Computed values

r2SCAN+rVV10 predicts that an isolated Ni adatom on W(110) under 1.5% biaxial compressive strain (remark: this method missed its lab check on metal adatoms) has an energy change on adsorbing an isolated atom on the surface (negative if bound) of -4.763 eV.
optB88-vdW//rev-vdW-DF2 predicts that the reaction Ir(hfac)(CO)2(g) + Zn(C2H5)2(g) → Ir(s) + Zn(C2H5)(hfac)(g) + C2H4(g) + 2 CO(g) + 1/2 H2(g) (hfac: hexafluoroacetylacetonate) (remark: this method missed its lab check, putting depositions too far uphill) has an E_elec(products) − E_elec(reactants) of 1.21 eV, a reaction free energy at 200 °C with each gas at 1 bar of -0.75 eV, a reaction free energy at 300 °C with each gas at 1 bar of -1.11 eV and a reaction free energy at 400 °C with each gas at 1 bar of -1.47 eV.
r²SCAN gives a Ga atom (bonded to 5 O; 3.06 Å from the defect) at interstitial H (charge +1; as a hydroxyl; nearest metals Ga at 2.3 Å, Ga at 2.3 Å, Ga at 2.5 Å, Ga at 2.5 Å and Ga at 3.1 Å) in amorphous Ga2O3 (remark: such values missed their lab check; a learned potential made the glass) a ⁷¹Ga C_Q of -19.1 MHz and a quadrupolar asymmetry parameter ηQ of 0.33.
ωB97M-V/SMD//B3LYP-D4 predicts that Si–Si bond rupture in aqueous medium with HF2⁻ as the etching species (silicon represented by the cluster Si(OH)3–Si(SiH3)3) (3 additional explicit H₂O, etchant at 1 mol L⁻¹, associative reaction path) (remark: this method missed its lab check) has a gas-phase electronic contribution to ΔG‡ at 25 °C of -90.3 kJ mol⁻¹, an implicit-solvent correction to the activation free energy at 25 °C of 60.0 kJ mol⁻¹, a zero-point energy contribution to the Gibbs free energy of activation at 25 °C of 14.7 kJ mol⁻¹, a thermal enthalpy correction to ΔG‡ (excluding ZPE) at 25 °C of -1.1 kJ mol⁻¹ and a −TΔS contribution to ΔG‡ at 25 °C of 58.6 kJ mol⁻¹.
r²SCAN predicts that Zr on Hf's site next to interstitial N in monoclinic HfO2 (P21/c) (charge -1, on the O site with 3 Hf at 2.04 to 2.14 Å) (remark: such values missed their lab check) has an initial-state O 1s core-level shift ΔEB with respect to the perfect crystal for the atom at 1.5 Å from the defect centre of 1.52 eV, an initial-state ΔEB(O 1s), defective minus perfect crystal, for a single atom 2.1 Å from the defect centre (lower signed value of 2 site types there) of -0.28 eV, an O 1s BE shift vs. defect-free bulk in the initial-state approximation (single atom 2.1 Å from the defect centre, higher-valued of 2 environments at this distance) of -0.10 eV, an initial-state O 1s core-level shift ΔEB with respect to the perfect crystal for the atom at 2.2 Å from the defect centre of -0.26 eV, an initial-state O 1s core-level shift ΔEB with respect to the perfect crystal for the atom at 2.7 Å from the defect centre of -0.47 eV and an initial-state O 1s core-level shift ΔEB with respect to the perfect crystal for the atom at 3.0 Å from the defect centre of -0.33 eV.
HSE gives interstitial oxygen near the SiO2-on-Si0.75Ge0.25(001) interface, Si0.75Ge0.25 strained to Si (1.8 Å into the Si0.75Ge0.25 from interface 1, bonded to 2 Si at charge 0, bonded to 2 Si at charge -2, Fermi level at the VBM of Si0.75Ge0.25, against O2 molecules) (remark: one site in one model; its rebonding leaves an atom further out short of a bond; its depth differs with its charge; not checked against measurements) an E_form(q = -1) of 0.00 eV.
DD-PBE0 on HSE06 geometries gives the (Hf_Si + Sn_Si) complex in quartz (silicon(IV) oxide) (#154) (charge -1, spin 1/2, about C1 symmetry, nucleus: O with 2 Si at 1.61 to 1.62 Å, 3.14 Å from the atom with the most spin) (remark: a lower, rearranged state exists) an a_iso(¹⁷O) of -41.7 MHz, an anisotropic ¹⁷O hyperfine coupling constant b (A∥ = a + 2b) of -4.16 MHz, a ¹⁷O quadrupolar coupling constant CQ of -5.80 MHz and a net spin within the atom's Voronoi cell of 0.066 electrons.
DD-r2SCAN predicts that As on N's site next to B on Ga's site in wurtzite GaN (P63mc) (net spin 0 μB at charge +2 and 1 μB at charge +1) (remark: one vibration describes it poorly; such barriers missed their lab check, and real ones can be far lower) has a classical barrier for hole capture at charge state +1 (configuration-coordinate diagram) of 0.01 eV.
r2SCAN+rVV10 predicts that Zn/Ta co-substituted rutile TiO2 (1 Zn and 2 Ta per 16 f.u., each replacing one Ti) (lowest-energy configuration in the search, zero-stress geometry, symmetry Cm, a ≤ b along the parent rutile axes) (remark: not checked against measurements; the rutile cell can't hold a distortion that may lower it; functionals disagree on how polar it is; undoped rutile TiO2 comes out much too soft; includes local shifts around the defects) has an average a-axis polar displacement of titanium atoms of 0.009 Å, an average polar shift of Ti in the b direction of 0.009 Å and a c component of the average Ti polar displacement of 0.017 Å.
ωB97M-V//ωB97X-D3(BJ) gives the protolytic elimination of H2 from SiH(CH3)3 + CH3SH to form Si(CH3)3(SCH3) in the gas phase an Eckart tunneling coefficient of the highest-lying transition state at 100 °C of 2.4, an Eckart tunneling coefficient of the highest-lying transition state at 200 °C of 1.7, an Eckart tunneling coefficient of the highest-lying transition state at 300 °C of 1.4 and an Eckart tunneling coefficient of the highest-lying transition state at 400 °C of 1.3.
r2SCAN+rVV10//rev-vdW-DF2 gives the reaction 5 MoO2Cl2(g) + 31/2 SiH3N(CH3)2(g) → Mo5Si3(s) + 5/2 SiCl4(g) + 31/2 CH3NCH2(g) + 10 SiO(g) + 31 H2(g) (remark: this method missed its lab check, putting depositions too far uphill) an E_elec(products) − E_elec(reactants) of 32.35 eV, a reaction free energy at 200 °C with each gas at 1 bar of 5.39 eV, a reaction free energy at 300 °C with each gas at 1 bar of 0.60 eV and a reaction free energy at 400 °C with each gas at 1 bar of -4.22 eV.
r2SCAN-D4//ωB97X-D3(BJ) gives the gas-phase formation of MoH2(O)2 and SiH3Cl from MoH(O)2Cl and SiH4 via ligand exchange (remark: not checked against measurements) an activation enthalpy ΔH‡ at 298 K for the singlet pathway from isolated reactants of 78.9 kJ mol⁻¹.
RPBE//rev-vdW-DF2 predicts that MoBr4* → MoBr3* + Br* on Mo(110) precovered with 14.3 Al/nm² (A = 1.12 nm²) has an ETS relative to the gas-phase reactant of -1.92 eV.
PBEsol on rescaled r2SCAN geometries gives a freestanding 2.12-nm-thick (001)-oriented thin film of Os2Al3 intermetallic (#139) (15 atomic layers thick, terminated on each side by Al 1.26 Å above the next Os plane before relaxation, current in the [010] direction at 300 K) (remark: not checked against measurements) a ballistic electrical conductance per unit width with a rigid -0.2 eV shift of the Fermi level of 20.1 G₀/nm, a ballistic electrical conductance per unit width with a rigid -0.1 eV shift of the Fermi level of 16.4 G₀/nm, a ballistic electrical conductance per unit width with a rigid +0.1 eV shift of the Fermi level of 13.0 G₀/nm and a ballistic electrical conductance per unit width with a rigid +0.2 eV shift of the Fermi level of 11.8 G₀/nm.
PBEsol on r2SCAN+rVV10 geometries predicts that perovskite SrTiO3 with 1 In for Ti and 1 Nb for Ti in 8 formula units (lowest arrangement found, stress-free, space group P1, pseudocubic axes a ≤ b ≤ c) (remark: this method missed its lab check) has an aa component of the electronic dielectric tensor of 5.72, an ion-clamped dielectric constant along b of 5.53 and an optical dielectric constant along the c axis of 5.71.
r2SCAN with half a core hole gives an O atom (neighbours Ga at 1.89 Å (which has 4 O), Ga at 1.90 Å (4 O), Ga at 1.96 Å (4 O)) in amorphous ternary oxide containing gallium and zinc in a mole ratio of 5 to 1 (defect-free, melt-quenched sample 4, broadened by 1 eV, energy scale aligned to the experimental peak of ZnO) (remark: not checked against measurements; a learned potential made the glass) an oxygen K-edge photoabsorption cross section at peak 1 of 3 of 1.28 Mb, an O K-edge absorption cross section at the 2nd of 3 peaks of 1.01 Mb and an O K-edge XAS peak height (absolute cross section, 3rd of 3 peaks) of 0.84 Mb.
optB88-vdW//rev-vdW-DF2 predicts that RuF5* → RuF4* + F* on Ru(0001) precovered with 13.8 Al/nm² (A = 1.02 nm²) (remark: the same calculation in rev-vdW-DF2 missed its lab check on clean surfaces' barriers; an adsorbed state may be short-lived; it may split as it lands; further bonds break past the saddle) has an Ea from the adsorbed reactant of 0.04 eV.
r²SCAN gives a Ga atom (with a share of the trapped electrons; neighbours O at 1.86, 1.89 and 1.95 Å; nearest metal Zn at 2.71 Å; 1.67 Å from the defect) at an O vacancy (charge 0; the missing O was bonded to 2 In, 1 Ga and 1 Zn; nearest metals Zn at 1.5 Å, Ga at 1.7 Å, In at 2.2 Å, In at 2.7 Å and In at 3.2 Å) in amorphous In-Ga-Zn oxide (In:Ga:Zn = 3:2:1) (remark: not checked against measurements; a learned potential made the glass; with the core hole its sign may differ) a Ga 1s XPS binding energy shift (initial-state approximation) referenced to the mean of all Ga sites in the defect-free film of 0.20 eV and an initial-state gallium 1s core-electron binding energy minus that of the same atom without the defect of 0.19 eV.
HSE06-D3(BJ)//r2SCAN+rVV10 predicts that the reaction Zr(HCOO)* + F* + HCOOH(g) → Zr(HCOO)2* + HF(g) at a top Zr atom (originally bonded to 6 F; already out on the surface, 6.4 Å from its lattice site) on F-terminated m-ZrO2(-111) (18.0 F nm⁻²) (1.33 nm² cell of a rebuilt version of the surface) (remark: not checked against measurements; includes a rearrangement of the surface; the surface has many rebuilt forms, and lower ones may exist; the surface is metastable, as it has a lower form) has an energy of reaction for ligand uptake of -0.34 eV.
HISS predicts that the (Ge_Al + V_O) complex in alpha-aluminum(III) oxide (#167) (total magnetization (μB): 1 for q = 0, 0 for q = -1) (remark: such values missed their lab check) has a vertical emission energy for radiative electron capture at charge state 0 of 1.29 eV, an E_abs for electron photoemission to the conduction band from q = -1 (vertical) of 4.04 eV, a vertical emission energy for radiative capture of a hole by the defect in charge state -1 of 5.41 eV and a vertical absorption energy for exciting a valence band electron to the defect at charge 0 of 8.16 eV.
RPBE predicts that a Sn_Co center in face-centered cubic cobalt metal (remark: this method missed its lab check) has a relaxation volume of 9.0 Å3, a rate of change of formation energy with (111) in-plane biaxial tensile strain of -154 meV/% and a dE_f/dε (uniaxial stress ∥ [100], tensile ε > 0) of -29 meV/%.
r²SCAN gives Al on Y's site next to N on O's site in cubic Y2O3 (Ia-3) (charge 0, C1 symmetry, atom: the defect's Al, with 3 O and 1 N as neighbours) an Einstein frequency along the stiffest axis (all other atoms fixed) of 441 cm^-1, a single-atom vibrational frequency along the axis of intermediate stiffness with all other atoms frozen of 415 cm^-1 and an Einstein-oscillator wavenumber ν̃_E for one atom vibrating along its axis of smallest force constant in an otherwise rigid lattice of 387 cm^-1.
r²SCAN predicts that an O atom (bonded to 3 Zn; to 4 Zn without the defect; 2.44 Å from the defect) at an O vacancy (charge 0; the missing O was bonded to 4 Zn; nearest metals Zn at 1.6 Å, Zn at 1.8 Å, Zn at 1.8 Å, Zn at 2.2 Å and Zn at 2.7 Å) in amorphous ternary oxide containing indium and zinc in a mole ratio of 1 to 5 (remark: such values missed their lab check; a learned potential made the glass; it may ionize in a larger cell; the sign means little, as η is near 1) has an electric quadrupole coupling constant C_Q of the O-17 nucleus of -2.88 MHz and a quadrupolar asymmetry parameter ηQ of 0.93.
r2SCAN-D4/SMD//B3LYP-D4 predicts that B–O bond breaking by H2F3⁻(aq) in the BF2-OSi(OH)3 cluster model of borosilicate glass (3 additional explicit H₂O, etchant at 1 mol L⁻¹, associative reaction path) (remark: this method missed its lab check; no saddle was found, so a constrained structure stands in for it) has a free energy of TS1 with respect to the isolated reactants at 25 °C (B–O formation with 2 H transfers) of 4.5 kJ mol⁻¹.